Simulation summary

[B3LYP-D4/C-PCM] first transition state in the aqueous cleavage of the Si-O bond of SiF3-OTi(OH)3 (a cluster model of a silicate of Ti) by HF, 3 further explicit waters, etchant at 1 mol/L, associative path; at this point: Si-F forms: Si-O bond distance (bond to the leaving group) = 1.576 angstrom, magnitude of the unstable-mode frequency = 83 cm⁻¹, silicon–fluorine separation along the forming bond = 2.599 angstrom, entering group–reaction centre–leaving group angle = 80 °
[B3LYP-D4/C-PCM] second transition state for cleavage of the Si–O bond in the SiO2 cluster model Si(OSiH3)F2-OSiH3 by HF2⁻ in water, 1 further explicit water, etchant at 1 mol/L, associative path; at this point: Si-O forms: Si-O bond distance (bond to the leaving group) = 1.655 angstrom, magnitude of the unstable-mode frequency = 82 cm⁻¹, silicon–oxygen separation along the forming bond = 2.937 angstrom, entering group–reaction centre–leaving group angle = 179 °
[B3LYP-D4/C-PCM] second transition state in the aqueous cleavage of the Si-O bond of Si(CH3)2(OH)-OSiH3 (a cluster model of a low-k organosilicate) by HO2⁻ (keeping its O-O bond), 3 further explicit waters, etchant at 1 mol/L, associative path; at this point: Si-O breaks: Si-O bond distance (bond to the leaving group) = 2.339 angstrom, magnitude of the unstable-mode frequency = 124 cm⁻¹
[B3LYP-D4/C-PCM] reaction intermediate for cleavage of the Si–O bond in SiF3-OSi(OH)3 (SiO2 cluster model) by HF in aqueous solution, no further explicit waters, etchant at 1 mol/L, associative path; at this point: adduct: Si-O bond distance (bond to the leaving group) = 1.972 angstrom
[B3LYP-D4/C-PCM] the first intermediate in the aqueous cleavage of the Si-O bond of Si(OH)2-O in the ring Si(OH)2O(SiH2O)2 (a cluster model of strained SiO2) by HF with HCl, 3 further explicit waters, etchant at 1 mol/L, its parts already together, associative path; at this point: adduct: Si-O bond distance (bond to the leaving group) = 1.658 angstrom, d(Si–F) of the new bond = 1.662 angstrom, angle between the newly bound group and the leaving group at the reaction center = 96 °
[B3LYP-D4/C-PCM] second intermediate in the aqueous cleavage of the Si-O bond of Si(OH)2-O in the ring Si(OH)2O(SiH2O)2 (a cluster model of strained SiO2) by HF with HCl, 3 further explicit waters, etchant at 1 mol/L, its parts already together, associative path; at this point: adduct: Si-O bond distance (bond to the leaving group) = 1.777 angstrom, d(Si–F) of the new bond = 1.721 angstrom, angle between the newly bound group and the leaving group at the reaction center = 174 °
[B3LYP-D4/C-PCM] the first intermediate in the aqueous cleavage of the Si-O bond of Si-OH at a corner of the cage Si4O6, whose other corners bear H (a cluster model of SiO2) by water (helped by H3PO4), 3 further explicit waters, etchant at 1 mol/L, associative path; at this point: adduct: Si-O bond distance (bond to the leaving group) = 1.652 angstrom
[B3LYP-D4/C-PCM] the second intermediate in the aqueous cleavage of the Si-O bond of Si(C6H5)(OH)2-OSiH3 (a cluster model of a low-k film or a silane's monolayer) by HF with H3O⁺, 3 further explicit waters, etchant at 1 mol/L, its parts already together, associative path; at this point: adduct: Si-O bond distance (bond to the leaving group) = 1.915 angstrom, d(Si–F) of the new bond = 1.686 angstrom, angle between the newly bound group and the leaving group at the reaction center = 172 °